First-principles data

PBEsol on r2SCAN geometries predicts that Mo_i diffusion in trinickel silicide (Ni3Si) (Pm-3m) (remark: not checked against measurements) has an Em (3D) of 1.59 eV and a highest saddle-point energy along the Mo diffusion path relative to bulk Mo of 6.49 eV.